First-principles data

compound; symmetry; system; functional; remark; result
AgBC4N4; P-43m; -2% uniaxial strain along [001]; r2SCAN+rVV10; -; computed band gap 4.5 eV
SrAg2SiSTe3; Cm; -; WC; -; computed band gap 0.9 eV
CaIn2Te4 (calcium indium telluride); I4/m, no. 87; -; PBEsol; -; elastic Debye temperature θD 138.4 K
H3OCl; R3m, no. 160; -; HSE06+BSE; -; "Eb (lowest direct exciton) 0.911 eV; E_opt (first bright exciton) 5.942 eV; index of refraction at 589 nm (excitons included) 1.669"
YScCu2Si2 (yttrium scandium copper silicide); Imm2, no. 44; -; PET-OMat-S (machine-learned potential); -; highest zone-center phonon frequency of the computed cell 361.6 1/cm
intermetallic Ti4CuAl5; P-6m2, no. 187; -; MACE-MPA-0 (machine-learned potential); without LO-TO splitting; highest optical phonon frequency at Γ 265 1/cm
CdHg4Se3Te2; Imm2, no. 44; (001)-plane biaxial strain: +1.6%; optB88-vdW; -; "E_strained − E_unstrained 1.343 meV per atom; mean biaxial stress (tension positive) 0.439 GPa"
Cu2Ga2SO3; Cm; -; SevenNet-0 (machine-learned potential); -; mean atomic volume 12 A^3/atom
ZrSn2S5Se; Cm, no. 8; -; r2SCAN; doubtful: it includes the strain energy of another functional's geometry; E_f -0.9 eV per atom
V2TaSn; Cmcm; -; AM05; -; electronic density of states near the Fermi level (within about 0.2 eV) 0.866 states/eV per atom
Lu3NbO7; Cmcm; -; r2SCAN; doubtful; electron band mass 2.20 m_e
intermetallic Pt3Rh; P-6m2, no. 187; constrained to the Pt3Au lattice; WC; -; "electronic density of states near the Fermi level (within about 0.2 eV) 1.974 states/eV per atom; average Fermi velocity 2.885 10⁵ m/s; largest atomic spin magnetic moment 0.001 μB"
intermetallic CrGa; Cmcm, no. 63; -; PBEsol; -; E_f 0.2 eV per atom
Mg3Cd2ZnS6 (magnesium cadmium zinc sulfide); P3m1, no. 156; -; PET-OMat-S+D3(BJ) (machine-learned potential); -; E_f -1.1 eV per atom
BeNbOsGa; F-43m; -; CAM-B3LYP; -; computed min. direct gap 3.099 eV
Ti2TaGe3 (titanium tantalum germanide); Pmmm, no. 47; -; MACE-MPA-0 (machine-learned potential); without LO-TO splitting; highest optical phonon frequency at Γ 259 1/cm